DFT results

Task: estimate the r²SCAN+D3(BJ) result for Br1 Ca4 Cl3 F2 H2 (Fmm2) (remark: doubtful).
Answer: hole mass (harmonic mean over directions) 1.303 m_e

Q: What does MACE-MPA-0 (machine-learned potential) give for a neutral Ge vacancy defect (site 2 of 6) in C1 Ge6 Si5 Sn2 (P1) (28-site supercell, all Δμ = 0 relative to the elemental phases)?
A: The formation energy is 0.96 eV.

Q: What does PBEsol+D3 give for a sheet of Cu2Sb2S5 (C2/m) (2 layers)?
A: The work function is 5.82 eV.

Task: estimate the LDA result for Ge2 N4 Si1 (R3m) (remark: doubtful: it includes the strain energy of another functional's geometry).
Answer: formation energy -0.64 eV/atom

Task: estimate the r²SCAN result for Bi1 Ca2 Pd2(010) surface (C2/c) (slab thickness = 5.6 Å).
Answer: surface energy 0.77 J/m2

Q: What does BEEF-vdW give for Au1 Ir2 Si2 (I4/mmm)?
A: The density of states within about 0.2 eV of the Fermi level is 0.185 states/eV per atom.

Task: estimate the HSE06 result for Al5 Co4 Ni1(110) surface (P4/mmm) (slab thickness = 8.0 Å) (remark: doubtful: it includes the strain energy of another functional's geometry).
Answer: surface energy 2.30 J/m2

Q: What does HSE06 give for O5 Sb2 V1 (P-1)?
A: The computed gap between filled and empty levels is 3.204 eV and the largest spin moment on one atom is 1.017 μB.